Compound  Space group  Case  Functional  Computed band-gap energy [eV]  lab value
Ba5Nb4O15  #164  -  DFT (r2SCAN)  3.21  band gap = 3.85 eV (layered perovskite)
KInS2  #160  -  hybrid DFT (HSE06)  2.99  -
beta-cristobalite SiO2  #122  +2% uniaxial strain along [110], other dimensions held  DFT (r2SCAN)  6.44  unstrained SiO2 (amorphous, fused silica): band gap = 8.9 eV
CaFeRuGe2  #119  -  HISS  0.00  -